DFT results

- LaAg6Si2 in P4/mmm: r2SCAN optical reflectivity R at 450 nm 54 %, optical reflectivity R at 550 nm 57 %, optical reflectivity R at 633 nm 54 %, optical reflectivity R at 650 nm 55 %
- Na$_3$Ba$_2$NpO$_6$ in C2/m: r²SCAN+U mean net atomic charge of Na from Bader analysis 0.87 e, mean net atomic charge of Ba from Bader analysis 1.51 e, mean net atomic charge of Np from Bader analysis 2.57 e, mean net atomic charge of O from Bader analysis -1.37 e
- TlInTiF$_6$ in Cm: r²SCAN+U mean net atomic charge of Tl from Bader analysis 0.89 e, mean net atomic charge of In from Bader analysis 0.97 e, mean net atomic charge of Ti from Bader analysis 2.56 e, mean net atomic charge of F from Bader analysis -0.74 e
- La3Mg7Ir4 in C2/m: r2SCAN lightness in the CIE L*a*b* color space 79, a* value 1, b* (CIELAB color) 1, C* (CIELAB color) 1
- BaRhPtSn$_2$ in P4/nmm: r2SCAN abs(m$_{spin}$) on Rh (SOC) 0.15 Bohr magnetons, total spin moment M$_{spin}$ with spin–orbit coupling (SOC) 0.17 μB per formula unit
- Zr$_3$Pt in Cmcm: r2SCAN mean Bader atomic volume of zirconium 19.4 Å3, mean Bader atomic volume of platinum 27.1 Å3
- C$_{26}$H$_{32}$N$_2$O$_8$ in P$\bar{1}$: r²SCAN+rVV10 shifted to the HSE06 gap static refractive index n(0) 1.68, high-frequency dielectric constant 2.81, 589 nm refractive index 1.70, birefringence in the long-wavelength limit 0.151, optical birefringence at 589 nm 0.172, Abbe number V$_d$ 36
- V$_2$SeS$_3$ in Pm: r²SCAN+rVV10 mean Bader atomic volume of vanadium 8.9 Å3, mean Bader atomic volume of selenium 24.7 Å3, mean Bader atomic volume of sulfur 22.5 Å3
- Na2Bi(CO3)(PO4) in P21/m: r2SCAN closest C–O contact distance 1.24 Å, closest P–O contact distance 1.52 Å, closest Bi–O contact distance 2.26 Å, closest Na–O contact distance 2.30 Å
- InCr2VO6 in R3: r²SCAN+U conduction-band density-of-states effective mass 18 m_e, N$_C$ (300 K) 1.9e+21 cm⁻³, energy of the next same-spin conduction band above the lowest conduction band 0.48 eV, valence band DOS mass 35 m_e, N$_V$ (300 K) 5.3e+21 cm⁻³, E(VB) − E(VB−1) in the spin channel of the valence-band maximum 0.00 eV
- La$_8$FeGa$_2$ in C2/m: r2SCAN electric field gradient V$_{zz}$ at Fe 2.54 ×10²¹ V/m², electric field gradient asymmetry η at the iron nucleus 0.88, electric field gradient V$_{zz}$ at Ga -3.15 ×10²¹ V/m², electric field gradient asymmetry η at the gallium nucleus 0.54, Ga quadrupolar coupling constant C$_Q$ (absolute value) 13.0 MHz, highest Ga NQR frequency 6.82 MHz
- BaNiSn in Pnma: r2SCAN Ni quadrupolar coupling constant C$_Q$ (absolute value) 10.8 MHz, highest Ni NQR frequency 6.07 MHz, electric field gradient V$_{zz}$ at Sn -14.1 ×10²¹ V/m², electric field gradient asymmetry η at the tin nucleus 0.96